Simulation summary

We ran r²SCAN on a (10$\bar{1}$0) slab of Al3 C6 Zr4 (P6$_{3}$/mmc) (terminated by Zr$_{4}$C$_{2}$ over Zr$_{2}$Al$_{3}$C$_{5}$) and found that its workfunction is 3.69 eV.
We ran r²SCAN on a (11$\bar{2}$1) slab of In1 Rh1 U1 (P$\bar{6}$2m) (terminated by 2 Rh over 2 U) and found that its workfunction is 3.41 eV.
When the (001) surface of BaAg2GaSn (Imm2) (ending in half a plane of Ag over Sn) is calculated with r²SCAN, the workfunction is 4.42 eV.
We ran r²SCAN on a (10$\bar{1}$0) slab of C2 Cr6 N1 (P$\bar{3}$1m) (terminated by half a plane of Cr$_{2}$N over Cr$_{2}$C) and found that its workfunction is 3.79 eV.
When the (10-10) surface of Mg15Si (P-6m2) (ending in 4 Mg over 4 Mg and Mg3Si) is calculated with r²SCAN, the workfunction is 3.69 eV.
We ran r2SCAN+rVV10 on a (0001) slab of Fe3 Ge1 Te2 (P6$_{3}$/mmc) (terminated by Te over Fe) and found that its workfunction is 4.63 eV.
We ran r²SCAN on the (101) surface of V2Pd3 (I4/mmm) (ending in half a plane of Pd over Pd and V) and found that its workfunction is 4.24 eV.
When a (001) slab of Bi5 K6 Zn1 (Pmmn) (terminated by K over 2 Bi and 2 K) is calculated with r2SCAN+rVV10, the workfunction is 1.94 eV.
When a (101) slab of Al3 Ni1 Y1 (Pnma) (terminated by Al over Al and Y) is calculated with r²SCAN, the workfunction is 3.77 eV.
We ran r²SCAN on a (100) slab of cattierite (CoS$_{2}$) (terminated by S over Co) and found that its workfunction is 4.75 eV.
When a (001) slab of Ir1 P1 Sb1 (P2$_{1}$/c) (terminated by Sb over P) is calculated with r²SCAN, the workfunction is 4.76 eV.
We ran r²SCAN on a (010) slab of K3 O4 Pt2 (Cmcm) (terminated by K over 2 K) and found that its workfunction is 2.08 eV.
We ran r²SCAN on a (110) slab of Al1 H4 Th2 (I4/mcm) (terminated by half a plane of H over Th) and found that its workfunction is 2.90 eV.
When the (100) surface of CaLaBi6 (P4/mmm) (ending in 4 Bi over CaLaBi2) is calculated with r2SCAN+rVV10, the workfunction is 4.43 eV.
When a (001) slab of La2 Mn1 Pt3 Si4 (P$\bar{4}$m2) (terminated by half a plane of La over Si) is calculated with r²SCAN, the workfunction is 2.06 eV.
When a (31$\bar{1}$) slab of Ni2 Sn1 V1 (C2/m) (terminated by Ni2 Sn1 V1 over Ni2 Sn1 V1) is calculated with r²SCAN, the workfunction is 4.44 eV.
When the (010) surface of SrRh2Ga2 (Fddd) (ending in Ga over SrRh2) is calculated with r²SCAN, the workfunction is 3.92 eV.
We ran r²SCAN on the (101) surface of MoN (Pnma) (ending in N over 2 Mo) and found that its workfunction is 3.74 eV. Measurements on MoN (phase not stated) find a work function of 5.33 eV (capacitor top electrode material).
We ran r²SCAN on a (001) slab of Br3 C6 Ce5 (C2/m) (terminated by C over C) and found that its workfunction is 4.16 eV.
When a (01$\bar{1}$2) slab of B3 Mo1 (R$\bar{3}$m) (terminated by half a plane of B over MoB$_{2}$) is calculated with r²SCAN, the workfunction is 5.37 eV.
We ran r²SCAN on the (110) surface of Mn2FeGe3 (Cmmm) (ending in Ge over MnFe) and found that its workfunction is 4.36 eV.
When a (111) slab of D03 TaW$_{3}$ (terminated by Ta over W) is calculated with r²SCAN, the workfunction is 3.75 eV.
When a (001) slab of ordered Hf$_{0.5}$Zr$_{1.5}$Ga (Fmm2) (terminated by 2 Zr over Hf) is calculated with r²SCAN, the workfunction is 3.30 eV.
When a (100) slab of B4 Ce1 Re1 (Pbam) (terminated by B (out of CeReB) over B, CeRe (out of CeReB), B, B, B, B, CeReB, B, B, CeReB and B) is calculated with r²SCAN, the workfunction is 3.82 eV.